First-principles data

r2SCAN+rVV10 run on O/TiN(111) (1 ML in bulk-continuation N sites, 1/3 of the O present as OH), C atom (in C8H27HfN4; bonded to 3 H and N; one of 8 alike) of reacted Hf(NMe2)4 (turned into C8H27HfN4 (with H3 from the slab, on O)), adsorption density 0.62 nm⁻² (remark: an idealized termination; other products may be lower) finished: C–H bond length = 1.09 Å, C–N bond length = 1.48 Å, z − z(top heavy atom of the adsorbate-free surface) = 2.6 Å